Al₃InP₂As₂ (Cmm2, orthorhombic)
functional: r2SCAN meta-GGA
heat of formation: -0.60 eV atom⁻¹

Zn₂Ni₃CdMg₂ (Immm, orthorhombic)
functional: r2SCAN meta-GGA
heat of formation: -0.10 eV atom⁻¹

BeCsAs (C2/m, monoclinic)
functional: DFT-LDA
remark: doubtful: it includes the strain energy of another functional's geometry
heat of formation: -0.45 eV atom⁻¹

PtNb (P4/mmm, tetragonal)
functional: HSE06 hybrid DFT
remark: doubtful: it includes the strain energy of another functional's geometry
heat of formation: -0.77 eV atom⁻¹

Sc2Ti3N4 (P-3m1)
functional: DFT (PBEsol)
heat of formation: -1.82 eV atom⁻¹

Ga4AlSb5 (Imm2)
functional: r2SCAN meta-GGA
heat of formation: -0.24 eV atom⁻¹

InPS₂Se₂ (C2, monoclinic)
functional: RPA@r²SCAN
heat of formation: -0.44 eV atom⁻¹

LuSc3S3O4 (Amm2)
functional: DFT (PBEsol)
heat of formation: -2.82 eV atom⁻¹